{"formula": "LaWN3", "sg": "R3c", "xc": "r2SCAN meta-GGA", "ρ [g/cm3]": 9.34, "energy above the convex hull of competing phases [meV per atom]": -93, "cohesive energy per atom [eV per atom]": 6.47}
{"formula": "GaPd3", "sg": "I4/mmm", "xc": "r2SCAN meta-GGA", "ρ [g/cm3]": 11.02, "energy above the convex hull of competing phases [meV per atom]": 38, "cohesive energy per atom [eV per atom]": 4.25, "N(E_F) [per eV per atom]": 0.36}
{"formula": "TiSBr", "sg": "Pmmn", "xc": "rev-vdW-DF2", "ρ [g/cm3]": 4.15, "energy above the convex hull of competing phases [meV per atom]": 6, "N(E_F) [per eV per atom]": 0.51}
{"formula": "β-gallium sesquiselenide", "xc": "optB86b-vdW", "ρ [g/cm3]": 5.00, "energy above the convex hull of competing phases [meV per atom]": -20}